* BaO(100) [Fm-3m]/YN(100) [Fm-3m]: r2SCAN+rVV10 work of separation 0.534 J/m², shortest distance across 2.28 Å, interface dipole -1.25 eV
* CsF(100) [Fm-3m]/Ba<sub>2</sub>CaWO<sub>6</sub>(110) [I4/m]: r2SCAN+rVV10 work of separation 1.35 J/m², shortest distance across 2.15 Å, interface dipole -1.32 eV
* Fm-3m ScN(100) on P-3m1 SrMg2N2(0001): r2SCAN+rVV10 work of separation 1.52 J/m², shortest distance across 2.09 Å, interface dipole 0.705 eV
* ZnS(100) [F-43m]/Sr<sub>2</sub>Sn(001) [Pnma]: r2SCAN+rVV10 work of separation 1.36 J/m², shortest distance across 2.53 Å, interface dipole 1.65 eV